DFT results

formula & symmetry & method & intraband plasma frequency [eV] & root mean square (RMS) electron velocity on the Fermi surface [×10⁵ m/s] & product of resistivity and mean free path [×10⁻¹⁶ Ω m²] & lowest plasma frequency ω$_p$ [eV] & max. plasma freq. [eV] & product of bulk resistivity and mean free path (ρ$_{0λ}$) along the optimal axis [×10⁻¹⁶ Ω m²] \\
\hline
CeIr2Si & I41/amd & r²SCAN & 1.54 & 1.45 & 35.7 & 0.78 & 1.80 & 26.4 \\
Cu$_3$Rh & C2/m, No. 12 & r²SCAN & 5.11 & 4.89 & 9.98 & 4.13 & 5.90 & 7.18 \\
RhNb$_3$Ti$_4$ & Pmmm, No. 47 & r²SCAN & 3.94 & 2.74 & 9.45 & 2.89 & 5.27 & 5.69 \\
In$_2$Au$_7$AgSb$_2$ & C2/m, No. 12 & r²SCAN & 5.33 & 8.15 & 15.6 & 3.59 & 6.32 & 11.9 \\
NbNi4Zn5 & P4/mmm & r²SCAN & 4.35 & 4.11 & 12.5 & 3.64 & 4.67 & 10.5 \\
Sr$_4$Ba$_5$ & I4/mmm, No. 139 & r²SCAN & 1.63 & 2.91 & 58.4 & 1.41 & 2.01 & 39.0 \\
NiPd4Zn & P4/mmm & r²SCAN & 5.44 & 5.36 & 10.3 & 4.60 & 5.81 & 8.87 \\
Sr2Pt3AlGe4 & P-4m2 & r²SCAN & 4.83 & 7.12 & 15.4 & 3.44 & 5.39 & 12.6 \\
AuCaSr$_2$N & P4/mmm, No. 123 & r²SCAN+rVV10 & 3.26 & 4.61 & 23.5 & 3.14 & 3.32 & 23.2 \\
Ga$_7$Mn$_5$Zr & Imm2, No. 44 & r²SCAN & 1.57 & 1.85 & 39.9 & 1.48 & 1.68 & 37.2 \\
BaSc2Pt2 & I4/mmm & r²SCAN & 2.74 & 3.15 & 24.9 & 2.11 & 3.01 & 22.2 \\
Sn$_4$Ir$_3$RhBa$_2$ & P$\bar{4}$m2, No. 115 & r²SCAN & 3.28 & 3.86 & 19.1 & 1.66 & 3.84 & 13.9 \\
Y3Au4Al2 & Amm2 & r²SCAN & 3.82 & 4.14 & 16.1 & 2.88 & 5.10 & 8.99 \\
Sn$_6$RhSc$_2$ & Cmmm, No. 65 & r²SCAN & 4.54 & 6.05 & 15.6 & 3.52 & 5.34 & 11.8 \\
Nb5VSn2 & P-4m2 & r²SCAN & 2.04 & 1.77 & 24.0 & 2.02 & 2.06 & 24.0 \\
In$_4$LaCa$_5$ & P4/mmm, No. 123 & r²SCAN & 3.95 & 5.09 & 19.1 & 1.64 & 4.69 & 14.1 \\
Al$_2$PtLi$_2$ & R$\bar{3}$m, No. 166 & r²SCAN & 6.90 & 10.4 & 10.9 & 5.42 & 7.52 & 9.23 \\
Ti6GaAs2 & P-62m & r²SCAN & 2.15 & 2.92 & 31.5 & 1.53 & 3.03 & 16.3 \\
Al$_3$Pt$_4$La$_2$Si & P$\bar{4}$m2, No. 115 & r²SCAN & 4.20 & 4.97 & 14.5 & 2.10 & 4.92 & 10.7 \\
W$_6$TaTi & P4/mmm, No. 123 & r²SCAN & 6.88 & 7.58 & 8.65 & 6.81 & 7.01 & 8.61 \\
Nb$_4$CS$_5$ & C2/m, No. 12 & r²SCAN & 2.69 & 5.01 & 35.6 & 0.71 & 4.41 & 14.0 \\
VHf$_6$As$_2$ & P$\bar{6}$2m, No. 189 & r²SCAN & 2.28 & 2.44 & 24.4 & 2.27 & 2.30 & 23.9 \\
Sc$_2$Y$_2$Ge$_2$O & I4/mmm, No. 139 & r²SCAN & 2.51 & 3.72 & 29.9 & 2.16 & 2.68 & 26.8 \\
RhBa$_4$O$_6$ & I4/mmm, No. 139 & r²SCAN & 1.98 & 3.30 & 46.0 & 0.04 & 2.42 & 30.7 \\